Calculated properties

When the (0001) surface of W2Au2C (space group R-3m) is calculated with r2SCAN meta-GGA, the surface energy σ is 1.21 J m⁻².